Calculated properties

* bare tungsten(110), reaction Si(nPr)Cl3 → SiC3H7* + Cl* + Cl* + Cl* (Si(nPr)Cl3 = trichloro(propyl)silane), cell footprint 1.13 nm²: rev-vdW-DF2//r2SCAN+rVV10 (remark: not checked against measurements) ΔE$_r$ for forming the adsorbed products from the non-interacting reactants, with the surface annealed -5.09 eV
* reaction Al(CH3)2(Cp)* → Al(CH3)2* + (Cp)* on Al/Rh-terminated RhAl(110): r2SCAN+rVV10//rev-vdW-DF2 (remark: this method puts whole depositions too far uphill) energy of reaction with all species adsorbed separately 0.20 eV
* a-SiO$_2$ with an OH site density of 4.1 sites/nm², reaction O-[C4H12NSi]* + HfCp(OMe)3 → O-Hf(C5H5)(OMe)2* + [C4H12NSi]OMe (HfCp(OMe)3 = (cyclopentadienyl)trimethoxohafnium) at a full inhibitor layer of bis(dimethylamino)dimethylsilane (bound by SiMe2(NMe2)2 + H* → SiC4H12N* + C2H7N; 2.1 per nm²), less one molecule per cell,, cell footprint 1.45 nm²: optB88-vdW//r2SCAN+rVV10 (remark: not checked against measurements; one patch of a glass that a learned potential made; the reference layer relaxed to a lower form; the slab has a lower form) final-state energy with products adsorbed, relative to reactants at infinite separation -0.33 eV, overall energy change of reaction from isolated reactants to isolated products -0.04 eV
* reaction CoO(tmeda)* → Co(tmeda)* + O* on Co(0001), tmeda: tetramethylethylenediamine: RPBE//rev-vdW-DF2 (remark: this method puts whole depositions too far uphill) energy of reaction with all species adsorbed separately -0.09 eV
* SiH$_3$SiH$_2$* → SiH$_3$* + SiH$_2$* on Ru(0001): rev-vdW-DF2 (remark: not checked against measurements; an adsorbate has partly split) energy of reaction with all species adsorbed separately -0.15 eV
* Al(C2H5)Cl2* → AlCl2* + C2H5* on Al/Co-terminated CoAl(110): rev-vdW-DF2 (remark: this method puts whole depositions too far uphill) energy of reaction with all species adsorbed separately -0.26 eV
* the reaction HCO* → CO* + H* on Ir(211): optB88-vdW//rev-vdW-DF2 (remark: not checked against measurements) energy of reaction with all species adsorbed separately -1.09 eV
* the reaction Ti(N(CH3)2)2(NH2)Cl* → Ti(N(CH3)2)2(HCl)(NH)* on N/Ti-terminated TiN(100): RPBE//rev-vdW-DF2 (remark: this method puts whole depositions too far uphill) energy of reaction with all species adsorbed separately 2.13 eV
* surface step Al(C$_2$H$_5$)* + H* → Al* + C$_2$H$_6$* on the Al/Sc-terminated Al$_3$Sc(111) surface: r2SCAN+rVV10//rev-vdW-DF2 (remark: this method puts whole depositions too far uphill) energy of reaction with all species adsorbed separately 0.18 eV
* a-TiO$_2$ with an OH site density of 4.1 sites/nm², reaction [C4H9S]* + Ru(EtCp)2 → EtCp* + [C4H9S]Ru(EtCp) (Ru(EtCp)2 = bis(ethylcyclopentadienyl)ruthenium) at a full inhibitor layer of butanethiol (bound by BuSH + OH* → C4H9S* + H2O; 2.7 per nm²), cell footprint 1.46 nm²: HSE06-D3(BJ)//r2SCAN+rVV10 (remark: not checked against measurements; one patch of a glass that a learned potential made; the separated products may be too high) overall energy change of reaction from isolated reactants to isolated products 1.82 eV
* Ti(0001) + 0.8 F nm⁻² (terrace), etch step *TiF2 + *F → TiF3(g) (the Ti is an adatom, and takes F from the terrace), simulation cell with a 1.19 nm² cross-section parallel to the surface: r2SCAN+rVV10 (remark: not checked against measurements; r2SCAN+rVV10's magnetism here may be an artefact; the open-shell product is less sure) ΔE$_{rxn}$ including desorption of the products 4.21 eV, reaction energy of the product desorption step 3.68 eV
* reaction Al(CH3CH(CH2)CH3)(Cp)* → Al(Cp)* + CH3CH(CH2)CH3* on Al-terminated γ-TiAl(110): rev-vdW-DF2 (remark: this method puts whole depositions too far uphill) energy of reaction with all species adsorbed separately 0.00 eV
* the reaction SiH3SiH* → SiH3* + SiH* on Si/Ti-terminated C54-TiSi2(131) (axes a < b < c): optB88-vdW//rev-vdW-DF2 (remark: not checked against measurements; an adsorbate has partly split) energy of reaction with all species adsorbed separately -0.67 eV
* ZrO$_2$ in the amorphous state, reaction Zr-O + H2O → Zr-OH + H-O of one molecule with one Zr-O bond, single 2.01 Å bond picked for low TS energy, attacked Zr 7-fold coordinated by O, leaving O 2-fold coordinated by Zr, bond angle at that O 150°: rev-vdW-DF2 on r2SCAN+rVV10 geometries (remark: the same calculation in r2SCAN+rVV10 missed its lab check on reaction energies; a learned potential made the glass; other bonds change too; the search is unsure in glasses with a metal; the molecule falls apart with next to no barrier; the attacked bond doesn't fully break) energy of the product minus that of the free molecule plus the empty glass -0.51 eV
* reaction RuCl4* + H* → RuCl3* + HCl* on Al-terminated RuAl(100): r2SCAN+rVV10//rev-vdW-DF2 (remark: this method puts whole depositions too far uphill; a bond is so stretched that an adsorbate may be little more than its pieces) energy of reaction with all species adsorbed separately 1.75 eV
* the reaction MoOBr2* → MoOBr* + Br* on Mo(110): rev-vdW-DF2 (remark: this method puts whole depositions too far uphill) energy of reaction with all species adsorbed separately -0.77 eV